First-principles data

Ba₃CdTa₂O₉ (P3̄m1, trigonal), V_Ta by r2SCAN with HSE06 band edges => no. of unpaired e⁻ (charge +1) 0.00, no. of unpaired e⁻ (charge 0) 1, no. of unpaired e⁻ (charge -1) 0.00, no. of unpaired e⁻ (charge -5) 0.00
ScAl₃N₄ (Cm, monoclinic), Mg_Al, crystallographic site 2a located at 0.24, 0, 0.9 by r2SCAN with HSE06 band edges => no. of unpaired e⁻ (charge 0) 1, no. of unpaired e⁻ (charge -1) 0.00
CdSnF₆ (R3̄, rhombohedral), Nb_Sn by r2SCAN with HSE06 band edges => no. of unpaired e⁻ (charge +1) 0.00, no. of unpaired e⁻ (charge 0) 1
Lu₃Al₅O₁₂ (Ia3̄d, cubic), Si_Al, 24d: 0.38, 0, 0.25 by r2SCAN with HSE06 band edges (remark: further charges may be stable) => no. of unpaired e⁻ (charge +1) 0.00, no. of unpaired e⁻ (charge 0) 1
MgCuP (Pnma, orthorhombic), V_P by r2SCAN with HSE06 band edges => no. of unpaired e⁻ (charge +1) 0.00, no. of unpaired e⁻ (charge 0) 1
Sr₃BN₃ (P4/mmm, tetragonal), V_B by r2SCAN with HSE06 band edges => no. of unpaired e⁻ (charge +1) 2, no. of unpaired e⁻ (charge 0) 1, no. of unpaired e⁻ (charge -1) 0.00, no. of unpaired e⁻ (charge -2) 1, no. of unpaired e⁻ (charge -3) 0.00
Tc3Se4I (P21/c), O on I's site by r2SCAN+rVV10 with HSE06 band edges => no. of unpaired e⁻ (charge 0) 1, no. of unpaired e⁻ (charge -1) 0.00
AgCuCdSiSe₄ (I4̄, tetragonal), Al_Si by r2SCAN with HSE06 band edges => no. of unpaired e⁻ (charge 0) 1, no. of unpaired e⁻ (charge -1) 0.00